Computed values

r²SCAN predicts that an O atom (bonded to 2 In, 1 Ga and 1 Zn; 3.40 Å from the defect) at interstitial H (charge +1; as a hydroxyl; nearest metals Zn at 2.4 Å, Zn at 2.5 Å, Zn at 2.5 Å, In at 2.6 Å and In at 2.7 Å) in amorphous indium gallium zinc oxide with an atomic ratio of In:Ga:Zn = 5:1:3 (remark: not checked against measurements; a learned potential made the glass; the structure isn't a minimum in HSE06; includes a lasting rearrangement of the glass; without the cell's charged background, about 0.2 eV higher per unit of positive charge; with the core hole its sign may differ) has an initial-state ΔBE(O 1s) vs. the O mean in the defect-free film of 0.35 eV and an O 1s binding energy shift in the initial-state approximation, relative to the same atom without the defect of 0.07 eV.

r2SCAN+rVV10 on rev-vdW-DF2 geometries gives an ordered monolayer of the carboxylic acid C3H6O2 (R-COOH → RCOO* + ½ H2, R = ethyl) on clean tantalum (110) surface (4.35 molecules per nm², 1 per cell) (remark: not checked against measurements) a surface work function prior to functionalisation of 5.01 eV.

PBEsol with a finer k-mesh on r2SCAN+rVV10 geometries gives (001)-oriented polar orthorhombic ZrO₂ (space group Pca2_1) between short-circuited (110)-oriented tungsten electrodes (8 cation planes thick, bcc W strained to fit the film, abrupt single-domain model, polarization counted from cubic fluorite, with 1/2 O added and 1/2 H added for each outermost cation at its top interface, polarized toward the top interface) (remark: not checked against measurements; includes any change in the interface's reconstruction) a ΔE (stoichiometric to hydroxylated interface, O₂ and H₂ references, 0 K, uncorrected) of -4.26 eV per OH added.

harmonic transition-state theory on rev-vdW-DF2 gives the reaction SiHCl3* → SiHCl2* + Cl* on Co/Si-terminated CoSi(100) precovered with 3.2 Me-amd per nm² (1.56 nm² cell, Me-amd: N,N'-dimethylacetamidinate) (remark: this method missed its lab check on clean surfaces' barriers; the layer has a lower arrangement that the search missed; the barrier may be too low, as DFT didn't follow the whole path) a log₁₀ of the forward rate constant k_f (s⁻¹) at 200 °C of 7.6, a log₁₀ of the forward rate constant k_f (s⁻¹) at 300 °C of 8.6, a log₁₀ of the forward rate constant k_f (s⁻¹) at 400 °C of 9.3 and a log10(reaction probability per collision from the gas) at 300 °C, site blocking by the layer ignored of -2.9.

HSE06-D3(BJ)//r2SCAN+rVV10 predicts that the reaction HfCl2* + F* + HCl(g) → HfCl3* + HF(g) at a top Hf atom (originally bonded to 6 F; already out on the surface, 6.3 Å from its lattice site) on fluorinated m-HfO₂(1̄11), F areal density 18.3 × 10¹⁴ cm⁻² (in a rebuilt form of the surface, 1.31 nm² cell) (remark: not checked against measurements; the surface has many rebuilt forms, and lower ones may exist; the surface is metastable, as it has a lower form) has an energy of reaction for ligand uptake of 0.14 eV.

a mean-field microkinetic model on rev-vdW-DF2 (worse than guessing on published processes) gives Ir growth on Ir(211) by thermal ALD with alternating (EtCp)Ir(cod) and N₂H₄ pulses (doses: 10 Pa for 2 s then 100 Pa for 10 s, with 5 s purges, cod: 1,5-cyclooctadiene) (remark: this model missed its lab check; every site acts as a step edge in the model; the precursor already loosens a ligand as it lands; the model has no sink for the precursor's carbon, so any that stays limits growth; self-limited growth) a net Ir growth per cycle at 400 °C of 1.4 atoms/nm².

rev-vdW-DF2 gives the band of the symmetric Zn-C stretch of CH3 bonded to two Zn (one mode per cell) at the reacting site after the step AlMe2* → AlMe* + Me* (earlier: AlMe3 monomer dissociates at its bond to Me) on bare a-InGaZnO₄ (amorphous InGaZnO₄) surface (1.2 nm² cell) (remark: such values missed their lab check in r2SCAN+rVV10; one small patch, and a learned potential made the glass; the product may have lower forms) a ν̃_harm of 455 cm-1.

HSE06 + one-dimensional multiphonon theory gives an oxygen self-interstitial in monoclinic ZrO₂ (P2₁/c, monoclinic) (net spin 1 μB at charge +1 and 0 μB at charge 0) (remark: one charge is never the lowest (negative U); one vibration describes it poorly; the host also self-traps holes; from an extrapolated curve; such values missed their lab check badly, and real capture can be far faster) a hole capture cross-section σ_p at room temperature via direct multiphonon emission, defect charge q = 0 before capture of 1.3e-15 cm², a hole capture cross-section σ_p at 150 K via direct multiphonon emission, defect charge q = 0 before capture of 1.5e-15 cm², a hole capture cross-section σ_p at 450 K via direct multiphonon emission, defect charge q = 0 before capture of 1.2e-15 cm², a hole capture coefficient C_p at room temperature by direct multiphonon capture, initial charge state 0 of 8.1e-09 cm³/s and a thermal activation energy of σ_p near 300 K, hole capture by the defect in charge state 0 of 0.00 eV.

PW6B95-D3(BJ)//ωB97X-D3(BJ) gives the gas-phase ligand exchange Nb(C2H5)F4 + Zn(C2H5)2 → Nb(C2H5)2F3 + Zn(C2H5)F (remark: not checked against measurements) a ΔH_rxn at 298 K of 39.1 kJ/mol.

binary-encounter-Bethe (BEB) theory on G0W0 levels//ωB97X-D3(BJ) gives gaseous BHEt2 (name: diethylborane) (remark: not checked against measurements) a ⟨σ_ion v⟩ for Maxwellian electrons at kT_e = 2 eV of 2.2e-16 m³/s, a ⟨σ_ion v⟩ for Maxwellian electrons at kT_e = 3 eV of 2.3e-15 m³/s, a ⟨σ_ion v⟩ for Maxwellian electrons at kT_e = 5 eV of 1.7e-14 m³/s and a ⟨σ_ion v⟩ for Maxwellian electrons at kT_e = 10 eV of 9.8e-14 m³/s.

r2SCAN+rVV10 predicts that antipolar orthorhombic (Pbca) HfO2 with Mg on 6.25% of the cation sites and Nb on 12.5% of the cation sites (stress-free, one quasi-random Hf26Nb4Mg2O64 cell) (remark: not checked against measurements) has a relative energy (polar Pca2_1 phase = 0) of -13.0 meV per formula unit.

HISS gives substitutional F on the O site in amorphous In-Zn-O (In:Zn = 1:3) (at an O site originally bonded to Zn at 1.93 Å, Zn at 1.96 Å, In at 2.17 Å, Zn at 2.19 Å, Fermi level at the conduction band minimum, against ½F2 and ½O2) (remark: a learned potential made the glass; not checked against measurements; one site in one model) an E_form, charge state +1 of -0.90 eV.

RPBE on r2SCAN geometries gives vacancy-mediated migration of scandium in NbB₂ (P6/mmm, hexagonal) (on Nb's site, paired with a vacancy of Nb) (remark: the same calculation in r2SCAN missed its lab check) an extrinsic diffusion activation energy (fixed vacancy concentration) of 6.00 eV.

optB88-vdW//rev-vdW-DF2 predicts that the reaction HfCp2* → Hf(cyclo[CCHCHCHCH])(Cp)* + H* on Hf/N-terminated HfN(100) (remark: this method puts whole depositions too far uphill) has a reaction energy for separately adsorbed reactants and products of -0.75 eV.

DD-r2SCAN predicts that technetium replacing aluminum in AlN (net spin 0 μB at charge 0 and 1 μB at charge -1, in a metastable form at charge -1) (remark: a lower electronic state was found; such values missed their lab check) has a photoluminescence linewidth at 0 K for recombination of a conduction-band electron with the defect in charge state 0 of 0.60 eV and a FWHM at 0 K of the luminescence from hole capture by a centre of charge -1 of 0.61 eV.

GGA-PBEsol gives F at a Σ17(530)[001] STGB of bcc W (one solute atom per 0.88 nm²) (remark: only its sign in r2SCAN was checked against measurements; a lower, rearranged form isn't counted) a Δ(2γ_int) per solute atom in the Rice-Wang model, solute at its most stable site on either fracture surface (negative = embrittling) of -4.02 eV.

LAK on r2SCAN geometries predicts that the metal with the most spin at an O vacancy (charge +1) in amorphous In-Ga-Zn oxide (In:Ga:Zn = 1:3:2) (remark: not checked against measurements; a learned potential made the glass; the isotropic part lacks core polarization; such forms are almost never the stable ones; some sites may ionize in a larger cell) has a mean isotropic ⁶⁹Ga HFC over 26 sites where that is Ga of 1693 MHz, a minimum isotropic ⁶⁹Ga HFC over 26 sites where that is Ga of 656 MHz, a maximum Fermi contact coupling A_iso of ⁶⁹Ga over the 26 sites where that is Ga of 3053 MHz and a 1σ of the ⁶⁹Ga Fermi-contact hyperfine coupling across 26 sites where that is Ga of 746 MHz.

r2SCAN with a full core hole predicts that an O atom (neighbours Zn at 1.97 Å (which has 4 O), In at 2.07 Å (5 O), Zn at 2.10 Å (5 O), Zn at 2.41 Å (4 O); 2.37 Å from the defect) at an O vacancy (charge +2; the missing O was bonded to 2 In and 2 Zn; nearest metals Zn at 2.3 Å, Zn at 2.3 Å, In at 2.7 Å, In at 3.0 Å and Zn at 3.0 Å) in In-Zn-O in the amorphous phase (In:Zn at. ratio 1:2) (1 eV broadening, energy scale calibrated to ZnO's measured peak) (remark: not checked against measurements; a learned potential made the glass) has an absolute height of the 1st of 3 peaks in the oxygen K-edge absorption spectrum of 1.19 Mb, an O K-edge absorption cross section at the 2nd of 3 peaks of 0.58 Mb and a σ_abs at the 3rd of 3 O K-edge peaks of 0.58 Mb.

r2SCAN ΔSCF on r2SCAN+rVV10 geometries predicts that a surface Hf atom (bonded to 5 O and N, and to O of the adsorbate; 1.3 Å below the adsorbate-free surface's top heavy atom) beside reacted W(CO)6 (turned into C6H2NO6W (with NH2 from the slab, on Hf)) on aminated m-HfO₂(001) (3.8 μ-NH₂ nm⁻², 3.8 μ-OH nm⁻²) (coverage 0.95 per nm²) (remark: its lab check passed, but had no case like this; the surface is metastable, as it has a lower form; other products may be lower; less sure for a transition metal in a compound) has a Hf 4f7/2 binding energy shift relative to the substrate peak of -0.16 eV, an initial-state part of BE(Hf 4f7/2) − BE(substrate Hf 4f7/2) of -0.28 eV and a core-hole screening contribution to the Hf 4f7/2 BE shift relative to the substrate signal of 0.12 eV.

r2SCAN+rVV10 with HSE06 band edges gives an interstitial nickel atom in rhombohedral Bi₂Se₃ (in the growth that favours it most, with chemical potentials relative to the elements of -0.07 eV for Ni) (remark: a lower state may be missing; not checked against measurements) a charge-state +2 formation energy (E_F at the VB maximum) of -0.28 eV, a charge-state +1 formation energy (E_F at the VB maximum) of 0.30 eV, a charge-state 0 formation energy (E_F at the VB maximum) of 0.98 eV and a formation energy (E_F = E_g/2) of 0.53 eV.

DD-r2SCAN + one-dimensional multiphonon theory with HSE06 coupling gives a complex of indium on a lattice site and aluminum on a lattice site in Si (net spin 0 μB at charge 0 and 1 μB at charge -1) (remark: from an extrapolated curve; such values missed their lab check badly, and real capture can be far faster) an electron capture cross section by direct multiphonon emission at room temperature for the defect in charge state 0 of 3.5e-18 cm².

r2SCAN+rVV10 gives a shorted capacitor of wurtzite Al0.67Sc0.33N (0001) between Ti-ended TiN(111) electrodes (8 cation planes thick, ordered alloy with zigzag chains of the rarer cation, rock-salt TiN strained to fit the film, single domain, with Y in place of all the outermost cations at its top interface, polarized toward the top interface, planes counted from the interface that the polarization points away from) (remark: not checked against measurements; the electrode is strained by up to 5.6%; an interface reacted) an average atoms-in-molecules (AIM) charge per cation in cation layer 1 of 2.14 e, an average atoms-in-molecules (AIM) charge per cation in cation layer 2 of 2.23 e, an average atoms-in-molecules (AIM) charge per cation in cation layer 3 of 2.23 e, an average atoms-in-molecules (AIM) charge per cation in cation layer 4 of 2.23 e, an average atoms-in-molecules (AIM) charge per cation in cation layer 5 of 2.23 e and an average atoms-in-molecules (AIM) charge per cation in cation layer 6 of 2.22 e.

r2SCAN+rVV10 predicts that a single Nb adatom at a densely packed step edge of Mo(110) (remark: this method missed its lab check on metal adatoms; the slab's magnetism may be an artefact) has an adatom adsorption energy at the lower step edge, referenced to the isolated atom (negative if bound) of -6.794 eV.

HSE06 on r2SCAN geometries gives an O atom (bonded to 2 In, 1 Ga and 1 Zn; 2.67 Å from the defect) at an O vacancy holding one H (charge -1; as H on metal; the missing O was bonded to 2 In and 1 Ga; nearest metals Ga at 1.6 Å, In at 1.7 Å, In at 2.4 Å, Zn at 3.3 Å and Zn at 3.7 Å) in amorphous indium gallium zinc oxide with an atomic ratio of In:Ga:Zn = 5:1:6 (remark: such values missed their lab check; a learned potential made the glass; it may ionize in a larger cell; metals trap two of the electrons, and in HSE06 such forms are almost never as stable as charge +1) a ¹⁷O quadrupolar coupling constant C_Q of 3.20 MHz.

rev-vdW-DF2 predicts that an ordered monolayer of the amine C6H7N (R-NH2 → RNH2*, R = phenyl) on bare RuO2(110) (5.1 molecules per nm², 2 per cell) (remark: this kind of calculation missed its lab check; r2SCAN+rVV10's magnetism here may be an artefact; without spin, though the layer may be magnetic) has a monolayer height, measured from the uncoated surface's highest atom to the molecules' highest atom with H omitted of 4.9 angstrom.

r2SCAN molecular dynamics predicts that a recoiling N atom in BN (F4̄3m, cubic) (bonded to 4 B, 184-atom cell at 0 K, kicked along [0.32 -0.48 1], 26° from pointing at a bonded neighbour, on a line that passes 0.6 Å from the N atom 4.4 Å ahead, one trajectory after a recoil of 56.3 eV) has a time of maximum potential energy of 33.1 fs, a PKA displacement at the potential energy maximum of 3.37 angstrom, a shortest B-B interatomic distance in the supercell during the trajectory of 1.44 angstrom, a closest approach between any boron atom and any nitrogen atom in the cell of 0.95 angstrom and a shortest N-N interatomic distance in the supercell during the trajectory of 1.15 angstrom.

r2SCAN+rVV10 predicts that a surface C atom (bonded to 3 H, and to S of the adsorbate; 1.0 Å below the adsorbate-free surface's top heavy atom) beside reacted SF4 (split into CH3F3S (with CH3 from the slab, with no bond to the surface) and F (on Si)) on α-cristobalite SiO₂(101) surface with 2.4 OSi(CH3)3 and 2.4 OH groups per nm² (coverage 0.61 per nm²) (remark: one of several forms of this termination; other products may be lower) has a minimum bond distance r_min(C–H) of 1.08 angstrom, a maximum C–H bond length of 1.09 angstrom and a bond length between surface C and adsorbate S of 1.79 angstrom.

r²SCAN predicts that an extra La atom in amorphous Ti47N33O20 (relaxed from the largest voids, mean over sites) (remark: a learned potential made the glass) has a Bader partial charge of lanthanum at rest, not at the saddle point of 1.90 e, a volume enclosed by the zero-flux surfaces around La at its equilibrium site of 18.2 Å³, an on-site magnetic moment of lanthanum in its relaxed configuration of 0 μB and a shortest La–X distance (X = any atom), relaxed geometry of 2.38 angstrom.

LC-ωPBE-D3(BJ)/SMD//B3LYP-D4 gives the oxidation of the Si-Si bond in the silicon cluster model SiH₂(SiH₃)-SiH₃ by H₂O₂ in aqueous solution (no further explicit waters, etchant at 1 mol/L, one-step oxidation) (remark: this method missed its lab check) a reactant-complex free energy at 25 °C, referenced to the free reactants of 26.2 kJ/mol, a ΔG‡ relative to separated reactants for 2 Si-O bonds forming, Si-Si bond breaking and O-O bond breaking, 25 °C of 172.1 kJ/mol and a ΔG of the product complex vs. separated reactants (25 °C) of -464.5 kJ/mol.

ωB97X-D3(BJ) predicts that the transition state of the gas-phase protolysis RuF5 + (CH3)3CNH2 → Ru((CH3)3CNH)F4 + HF (doublet path) (remark: spin-contaminated) has a magnitude of the imaginary vibrational frequency of 571 cm-1, a total Hirshfeld charge of the reactant 1 fragment of -0.22 e and a summed atomic spin populations Σρ_spin of the reactant 1 fragment of 1.03.

GGA-PBEsol gives wz-AlN:Zn,Zr with 8.33% Zn and 8.33% Zr as percentages of all cation sites ((0001) film at 0% biaxial strain, one quasi-random Al40Zn4Zr4N48 cell, uniform polarization reversal through the layered hexagonal structure) (remark: the same calculation in r2SCAN+rVV10 missed its lab check; real films switch at far lower fields) an E_c,int from the path's maximum slope, forward direction of 27.9 MV/cm and an E_c (intrinsic, max. path slope, backward) of 28.1 MV/cm.

rev-vdW-DF2 gives the band of the antisymmetric deformation of CH3 bonded to N (the lower in wavenumber of 2 such; 2 modes per cell) at the reacting site after the step Si-H* + Hf(NEtMe)4 → Si-Hf(NEtMe)3* + HNEtMe on H:Si₀.₅Ge₀.₅(100)-2×1 with both atoms of every dimer singly H-terminated (1.2 nm² cell) (remark: not checked against measurements; one random arrangement of the alloy; the product may have lower forms) an IR intensity per cell with the field normal to the surface of 3.1 km/mol.